Computed values

| Compound | Symmetry | Theory | Remark | Energy of mixing from Pt and Au in the Fm-3m structure [meV/atom] |
|---|---|---|---|---|
| L12 PtAu3 | Pm-3m | LDA | doubtful: it includes the strain energy of another functional's geometry | 53.22 |